Calculated properties

Compound; Space group; Method; Result
Li2PtSb; F-43m; r²SCAN; "single-crystal elastic constant C11 106 GPa; single-crystal elastic constant C12 80.3 GPa; single-crystal elastic constant C44 63.6 GPa"
Sr3Te2Se; P-3m1; r2SCAN+rVV10; "single-crystal elastic constant C11 70.9 GPa; single-crystal elastic constant C12 19.9 GPa; single-crystal elastic constant C13 27.5 GPa; single-crystal elastic constant C33 63.6 GPa; single-crystal elastic constant C44 33.9 GPa; single-crystal elastic constant C14 10.6 GPa"
SrYAgTe3; P21/m; r2SCAN+rVV10; "single-crystal elastic constant C44 20.3 GPa; single-crystal elastic constant C55 17.4 GPa; single-crystal elastic constant C66 34.8 GPa; single-crystal elastic constant C15 -4.3 GPa; single-crystal elastic constant C25 -1.0 GPa; single-crystal elastic constant C35 1.6 GPa"
Ta2CrFe3; R-3m; r²SCAN; "single-crystal elastic constant C11 360 GPa; single-crystal elastic constant C12 142 GPa; single-crystal elastic constant C13 114 GPa; single-crystal elastic constant C33 336 GPa; single-crystal elastic constant C44 90.1 GPa; single-crystal elastic constant C14 14.0 GPa"
Y2FeSbO7; Imma; r2SCAN+U; "single-crystal elastic constant C44 93.4 GPa; single-crystal elastic constant C55 101 GPa; single-crystal elastic constant C66 112 GPa"
CaCO3-IIIb; P-1; r²SCAN; "single-crystal elastic constant C45 4.5 GPa; single-crystal elastic constant C46 -1.1 GPa; single-crystal elastic constant C56 -3.0 GPa"
Sc2Rh5GaB2; P4/mbm; r²SCAN; "single-crystal elastic constant C11 347 GPa; single-crystal elastic constant C12 139 GPa; single-crystal elastic constant C13 153 GPa; single-crystal elastic constant C33 323 GPa; single-crystal elastic constant C44 100 GPa; single-crystal elastic constant C66 123 GPa"
AuRhTe4; P2/m; r2SCAN+rVV10; "single-crystal elastic constant C44 36.6 GPa; single-crystal elastic constant C55 25.9 GPa; single-crystal elastic constant C66 37.0 GPa; single-crystal elastic constant C15 -2.8 GPa; single-crystal elastic constant C25 17.9 GPa; single-crystal elastic constant C35 0.4 GPa"